transition-state theory on RPBE//r2SCAN+rVV10 predicts that the etch step (*Ge)(*Si)SiCl2 + Cl(g) → (*Si)SiCl3 + *Ge• (Cl• breaking the Si-Ge back bond, from the Si side; once the site has reacted with 1 Cl2; Ge in place of one of the site's Si neighbours) on mono-Cl-terminated Si(100)-(2×1) (one Cl bonded to each dimer atom) (surface area of 1.18 nm² per cell) (remark: r2SCAN+rVV10 missed its lab check on barriers; includes the strain of a crowded layer; semilocal DFT tends to lower or remove radicals' barriers) has a log10 of the rate constant (s⁻¹) from the adsorbed state at 25 °C of 6.9 and a log10 of the rate constant (s⁻¹) from the adsorbed state at 250 °C of 9.1.
transition-state theory on HSE06-D3(BJ)//r2SCAN+rVV10 gives the reaction BCl3(g) + H* → BCl2* + HCl(g) (exchange with a surface group; the two bonds swap partners) at a surface Ge atom next to Ge on H-covered Si(001)-2×1 (A = 2.36 nm² per surface cell) (remark: not checked against measurements) a log10 of the rate constant in s⁻¹ from the adsorbed state at 800 °C of 6.1 and a log10 of the rate constant in s⁻¹ from the adsorbed state at 1000 °C of 7.1.
transition-state theory on ωB97M-V//r2SCAN+rVV10 predicts that the reaction O-H* + Ni(acac)2 → O-Ni(acac)* + Hacac (first ligand exchange) on OH-terminated α-cristobalite SiO₂(101), 4.9 single SiOH/nm² (A = 1.63 nm² per surface cell) (remark: r2SCAN+rVV10 missed its lab check on barriers; a spin crossing wasn't calculated; its electronic state is in doubt; the products lie above the transition state) has a log10 of the rate constant in s⁻¹ from the adsorbed state at 100 °C of 0.5, a log10 of the rate constant in s⁻¹ from the adsorbed state at 200 °C of 3.2, a log10 of the rate constant in s⁻¹ from the adsorbed state at 300 °C of 4.9 and a log10 of the rate constant in s⁻¹ from the adsorbed state at 400 °C of 6.1.